Calculated properties

Task: estimate the r2SCAN+rVV10 result for a single Cu adatom on Al(111) with Zr in a quarter of its top layer (remark: not checked against measurements; the adatom is metastable, as it's lower once it enters or rearranges the surface; the added element's arrangement is assumed).
Answer: minimum activation energy for surface diffusion by hopping 0.148 eV

Task: estimate the RPBE result for Zn/Ru(10-10) (single adatom) (remark: the same calculation in r2SCAN+rVV10 missed its lab check on barriers; the program warned about an electronic state; the slab's magnetism may be an artefact).
Answer: minimum activation energy for surface diffusion by hopping 0.232 eV